First-principles data

When bond cleavage in P2* to give 2 P* at the tetragonal MoSi₂(112) surface terminated by Si atoms is calculated with harmonic transition-state theory on rev-vdW-DF2 (remark: this method missed its lab check on barriers; the surface itself rearranges), the log10(k_f/s⁻¹) at 200 °C is 9.0, the log10(k_f/s⁻¹) at 300 °C is 9.7, the log10(k_f/s⁻¹) at 400 °C is 10.1 and the log10 of the reverse rate coefficient in s⁻¹ per surface site at 300 °C, for unit coverages of the reacting species is 7.8.

We ran r²SCAN+rVV10 on a surface O atom (bonded to N of the adsorbate; 2.3 Å above the adsorbate-free surface's top heavy atom) beside reacted NF3 (split into FNO (with O from the slab, with no bond to the surface), F (on Ga and Zn) and F (on Ga)) on InGaZnO₄ (amorphous, 6.9 surface OH per nm²) (coverage 0.86 per nm²) (remark: one small patch, and a learned potential made the glass; the surface is metastable, as it has a lower form; other products may be lower) and found that its distance from surface O to the bonded N atom of the adsorbate is 1.10 Å.